| crystal | case | functional | result |
|---|---|---|---|
| clean (101̄0) surface of AlN | reaction Ga(CH3)3(g) → Ga(CH3)2* + CH3* (dissociative adsorption; Ga(CH3)2 goes to the N atom and CH3 to the Al atom) at two top atoms that face each other across a trough (bare Al and bare N), 1.23 nm² supercell | r2SCAN+rVV10 | bond distance of the new Ga-N bond in the product state 1.96 Å; bond distance of the new C-Al bond in the product state 1.98 Å |
| (101)-oriented alpha-cristobalite SiO₂ with a silanol number of 4.9 OH/nm2 (all single silanols) | reaction O-GaMe2* + Me2NNH2 → O-GaMe(NHNMe2)* + CH4 (co-reactant's ligand exchange; following O-H* + GaMe3 → O-GaMe2* + CH4; the grafted Ga is bonded to one O and one OH of the surface), cell area 1.63 nm² | r2SCAN+rVV10 | final-state Ga–N bond length (new bond) 1.86 Å; final-state H–O bond length (new bond) 0.98 Å |